DFT results

| Formula | System | Functional | Remark | E_elec(products) − E_elec(reactants) [eV] | Reaction free energy at 200 °C with each gas at 1 bar [eV] | Reaction free energy at 300 °C with each gas at 1 bar [eV] | Reaction free energy at 400 °C with each gas at 1 bar [eV] |
|---|---|---|---|---|---|---|---|
| reaction Ru(acac)3(g) + 7 AlH3(N(CH3)3)(g) → RuAl6(s) + AlH2(acac)(g) + 7 N(CH3)3(g) + 2 CH3CHCH2(g) + 4 CO(g) + 21/2 H2(g) | acac: acetylacetonate | rev-vdW-DF2 | this method missed its lab check, putting depositions too far uphill | 1.76 | -9.99 | -12.20 | -14.43 |